Computed values

* Co3V(PO4)4 (Pm): r²SCAN+U elastic constant C44 55.1 GPa, elastic constant C55 51.8 GPa, elastic constant C66 43.9 GPa, elastic constant C15 -3.6 GPa, elastic constant C25 1.7 GPa, elastic constant C35 -12.3 GPa
* Ti2Pt9Cu (P4/mmm): r2SCAN meta-GGA elastic constant C11 354 GPa, elastic constant C12 198 GPa, elastic constant C13 202 GPa, elastic constant C33 346 GPa, elastic constant C44 118 GPa, elastic constant C66 115 GPa
* W2Ir9Pd (P4/mmm): r2SCAN meta-GGA elastic constant C11 572 GPa, elastic constant C12 246 GPa, elastic constant C13 237 GPa, elastic constant C33 563 GPa, elastic constant C44 227 GPa, elastic constant C66 273 GPa
* Ca3Pd2Au (Cmmm): r2SCAN meta-GGA elastic constant C11 94.5 GPa, elastic constant C12 40.7 GPa, elastic constant C13 42.1 GPa, elastic constant C22 95.7 GPa, elastic constant C23 41.3 GPa, elastic constant C33 97.3 GPa